{"compound": "Ga3Y4Ca", "space_group": "I4/mcm", "method": "r2SCAN", "shear modulus [GPa]": 38, "Young's modulus [GPa]": 94}
{"compound": "Zn8MgCa5O2N8", "space_group": "P63mc", "method": "r2SCAN", "shear modulus [GPa]": 86, "Young's modulus [GPa]": 213}
{"compound": "BeSiAs2", "space_group": "Pmc21", "method": "r2SCAN", "shear modulus [GPa]": 63, "Young's modulus [GPa]": 152}
{"compound": "ReYRb2N4", "space_group": "Pc", "method": "r2SCAN", "shear modulus [GPa]": 16, "Young's modulus [GPa]": 42}